Simulation summary

1. layered hexagonal (held flat) Al0.67Sc0.33N with Y on 8.33% of the cation sites, clamped to the wurtzite phase's (0001) plane at +1% biaxial strain, one quasi-random Al28Sc16Y4N48 cell: r2SCAN+rVV10 effective coordination number of N 3.8, average first-shell bond length of N 1.965 Å
2. Ge-doped rocksalt Al$_{0.75}$Sc$_{0.25}$N with Ge on 6.25% of cation sites and charge-compensating cation vacancies on 2.08%, zero external stress, random alloy modelled by one Al$_{32}$Sc$_{12}$Ge$_3$N$_{48}$ SQS: r2SCAN+rVV10 effective coordination number of N 5.7, average first-shell bond length of N 2.073 Å
3. rock salt Al0.83Sc0.17N with Y on 8.33% of the cation sites, stress-free, one quasi-random Al36Sc8Y4N48 cell: r2SCAN+rVV10 effective coordination number of N 5.7, average first-shell bond length of N 2.088 Å
4. wurtzite GaN with Be on 8.33% of the cation sites and Zr on 8.33% of the cation sites, stress-free, one quasi-random Ga40Be4Zr4N48 cell: r2SCAN+rVV10 effective coordination number of N 3.9, average first-shell bond length of N 1.943 Å
5. wurtzite-type AlN with zinc substituted on 16.7% and zirconium on 16.7% of the cation sites, (0001) film, ε$_{xx}$ = ε$_{yy}$ = +3%, single SQS cell (Al$_{32}$Zn$_8$Zr$_8$N$_{48}$): r2SCAN+rVV10 effective coordination number of N 3.8, average first-shell bond length of N 1.963 Å
6. wurtzite-type AlN with calcium substituted on 4.17% and germanium on 4.17% of the cation sites, zero external stress, random alloy modelled by one Al$_{44}$Ca$_2$Ge$_2$N$_{48}$ SQS: r2SCAN+rVV10 effective coordination number of N 3.9, average first-shell bond length of N 1.894 Å
7. wurtzite-type AlN with zinc substituted on 6.25% and tungsten on 2.08% of the cation sites, zero external stress, random alloy modelled by one Al$_{44}$Zn$_3$WN$_{48}$ SQS: r2SCAN+rVV10 effective coordination number of N 3.9, average first-shell bond length of N 1.894 Å
8. zinc blende GaN co-doped with 8.33% Zn and 8.33% Hf on the cation sites, zero external stress, random alloy modelled by one Ga$_{40}$Zn$_4$Hf$_4$N$_{48}$ SQS: r2SCAN+rVV10 effective coordination number of N 4.0, average first-shell bond length of N 1.961 Å
9. wurtzite AlN with Ca on 16.7% of the cation sites and Ta on 8.33% of the cation sites, stress-free, one quasi-random Al36Ca8Ta4N48 cell: r2SCAN+rVV10 effective coordination number of N 3.5, average first-shell bond length of N 1.923 Å
10. wurtzite Al0.75Sc0.25N with Ge on 12.5% of the cation sites and compensating vacancies on 4.17% of the cation sites, stress-free, one quasi-random Al28Sc12Ge6N48 cell: r2SCAN+rVV10 effective coordination number of N 3.6, average first-shell bond length of N 1.919 Å
11. wurtzite-type AlN with calcium substituted on 8.33% and titanium on 8.33% of the cation sites, (0001) film, ε$_{xx}$ = ε$_{yy}$ = -2%, single SQS cell (Al$_{40}$Ca$_4$Ti$_4$N$_{48}$): r2SCAN+rVV10 effective coordination number of N 3.7, average first-shell bond length of N 1.888 Å
12. wurtzite-type AlN with zinc substituted on 12.5% and germanium on 12.5% of the cation sites, zero external stress, random alloy modelled by one Al$_{36}$Zn$_6$Ge$_6$N$_{48}$ SQS: r2SCAN+rVV10 effective coordination number of N 3.9, average first-shell bond length of N 1.896 Å